At the LC-ωPBE level, an As dangling bond (backed by one As, one Ga and one In) near the interface of Al2O3 on As-terminated In0.5Ga0.5As(001) (1.4 Å into the In0.5Ga0.5As from interface 2, the lower As-terminated (001) face of In0.5Ga0.5As against Al2O3, total charge 0, reaction: among the atoms of As• + HF, a step that breaks As-H and forms As-H) (remark: one path at one site in one model; the dangling bond's spin starts on another atom; the products have a lower arrangement; not checked against measurements) shows an energy change from the isolated neutral dangling bond and gaseous HF to the final state of -1.66 eV.
At the HSE06 level, the point defect H<sub>O</sub> in α-aluminium oxide (remark: this charge state isn't settled) shows a shortest H–Al separation, defect charge -2 of 1.62 Å, a hydrogen displacement from the lattice site in the -2 charge state of 1.26 Å, a shortest H–Al separation, defect charge -3 of 1.68 Å and a hydrogen displacement from the lattice site in the -3 charge state of 1.25 Å.
According to r2SCAN+rVV10//rev-vdW-DF2, the reaction CH2CHCH* → CHCHCH* + H* on Hf/N-terminated HfN(100) (remark: not checked against measurements; the program warned about an electronic state) has a reaction energy with each species adsorbed separately of -0.01 eV.
According to r2SCAN, P on Si's site next to interstitial H in 4H-SiC [P63mc] (on the quasi-cubic site of Si, net spin 0 μB at charge +2 and 1 μB at charge +1, in a metastable form at charge +1) (remark: one charge is never the lowest (negative U); it has rearranged away from the named sites; the pair isn't bound at some charges) has a mass-weighted displacement ΔQ between charge states +2 and +1 of 3.06 amu^½ Å and a ΔR<sub>max</sub> between charge states +2 and +1 of 0.91 Å.